DFT results

compound, case, functional, remark, s-orbital spin population in the atom's PAW sphere [electrons], atomic p spin population (PAW sphere) [electrons], l = 2 spin population in the atom's PAW augmentation sphere [electrons]
amorphous InGaZnO4 (cooled at 270 K/ps), "Ga atom (neighbours O at 1.84 and 1.84 Å; H at 1.66 Å; nearest metal Zn at 2.71 Å; 1.34 Å from the defect) with the most spin in its sphere at an O vacancy holding one H (charge 0; as H on metal; the missing O was bonded to 1 In, 1 Ga and 1 Zn; nearest metals Ga at 1.3 Å, Zn at 2.2 Å, In at 2.3 Å, In at 3.1 Å and Ga at 3.5 Å)", HSE06 on r2SCAN geometries, a learned potential made the glass; it may ionize in a larger cell; this form is never the stable one in HSE06, 0.087, 0.110, 0.011